Calculated properties

PBEsol gives Mg₃Zn₃S₂Se₂Te₂ (C2) a B_0 of 53 GPa.
PET-OMat-S (machine-learned potential) gives MgZn3STe3 (Amm2) a B_0 of 42 GPa.
PET-OMAD-S (machine-learned potential) predicts that CsCdBiCl₆ (P312) has a B_0 of 13 GPa.
PBEsol predicts that Zr₃SeS₂ (R32) has a B_0 of 145 GPa.